In2S (space group Cmcm), -4.5% biaxial strain in the (001) plane / PBEsol / softest optical mode frequency at q = 0 (negative if unstable): -45.64 cm-1
Cd₄SSe₂Te (space group #25) / PBEsol / electron effective mass: 0.05 m_0
Pt4Pd6LiNi (space group I4/mmm) / PBEsol / polycrystalline transverse sound velocity: 2.154 km/s / θD from elastic constants: 299.0 K
PdP2 (space group C2/c), -2.4% uniaxial strain along [001] / B3PW91 / calculated min. direct gap: 1.915 eV
NaZnSO4F (space group C2/c) / r2SCAN (remark: without LO-TO splitting) / highest optical phonon frequency at Γ: 1144 cm-1
Cs2Al2As2S (space group C2/m), at 6 GPa / PBEsol / calculated min. direct gap: 1.597 eV
Si₃Ge₂Sn (space group #156), -2.4% uniaxial strain along [0001] / r2SCAN / volume: 22.8 Å³ per atom
ZrTiGeSi₃ (space group #5) / PBEsol+DMFT / largest paramagnetic-state d-shell local moment at long times: 0.056 μB / largest unscreened (instantaneous) d-shell local moment: 1.620 μB / quasi-particle mass in units of the bare band mass: 1.060
MgIn2SnAs4 (space group I-42m), at 2 GPa / HSE06 / volume: 27.1 Å³ per atom
Ti2PdTe3Se3 (space group R3) / vdW-DF3-opt2 / E_form: -0.69 eV/atom
Au₂BrI (space group #113), at 2 GPa / SCAN / calculated band gap: 1.47 eV
FrCs₂I₃Br₆ (space group #12) / PBEsol / softest optical mode frequency at q = 0 (negative if unstable): 24.08 cm-1 / average high-frequency dielectric constant: 3.982 / n∞ (orientational average): 1.995
aluminum monoxycarbide (space group #166) / vdW-DF / volume: 10.4 Å³ per atom
CaCu₂Zn₃ (space group #191) / PBEsol+D3(BJ) / average DOS within approximately ±0.2 eV of the Fermi level: 0.424 states/eV per atom
CaLa2Ir (space group R3m) / HSE06 / θD from elastic constants: 139.0 K
Ir₂ZnSi (space group #123) / HSE06 / calculated band gap: 0.00 eV
KAsF4 (space group C2) / HSE06 / calculated band gap: 6.31 eV
Pt8AgAu (space group P2/m) / PBEsol / speed of sound (longitudinal, polycrystalline): 4.082 km/s / polycrystalline transverse sound velocity: 1.754 km/s / θD from elastic constants: 237.5 K
indium bismuthide (space group #129), +2.25% shear strain between [100] and [001] / r2SCAN (remark: doubtful: it relaxed to a cell whose proportions differ from the given one's by over 8%; without LO-TO splitting) / highest optical phonon frequency at Γ: 137 cm-1
Ga₄NP₂Sb (space group #115) / PBEsol / softest optical mode frequency at q = 0 (negative if unstable): 48.84 cm-1
Al₂BPAs₂ (space group #156), at 3 GPa / LDA (VWN) / calculated band gap: 0.48 eV
hafnium(IV) nitride (space group #166) / PBEsol / E_form: -1.76 eV/atom
Si₄S₇O (space group #1), on the lattice of Ge4S7O / MACE-MPA-0 (machine-learned potential) / softest optical mode frequency at q = 0 (negative if unstable): 35.75 cm-1
TiNb₂CN₂ (space group #107) / r²SCAN+SOC / E_form: -1.24 eV/atom